Simulation summary

Within r²SCAN, Sn₂PbTe₃ (space group P6₃22, #182) (remark: doubtful: the cell and its end members may not have kept one structure) is found to have an energy of mixing from PbTe and SnTe in the P63/mmc structure of 4.173 meV/atom.